- MoCoTeO$_{6}$ in P2$_{1}$2$_{1}$2, no. 18: r²SCAN+U+rVV10 (remark: without scattering by spins) orientation-averaged κ$_{ph}$ at 300 K with all elements monoisotopic (Boltzmann transport, r2SCAN with a Hubbard U correction) 2.62 W/m·K, lattice thermal conductivity along the most conductive direction at 300 K (BTE, r2SCAN+U) 3.55 W/m·K